First-principles data

trigonal diniobium nitride (Nb2N) (space group P-31m, #162), gold hopping between interstitial positions; PBEsol on r2SCAN geometries (remark: not checked against measurements; a lower, disordered structure isn't counted); activation energy for migration within the (001) plane 1.04 eV; upper bound on the migration barrier for three-dimensional diffusion 2.46 eV; highest saddle-point energy along the Au diffusion path relative to bulk Au 7.69 eV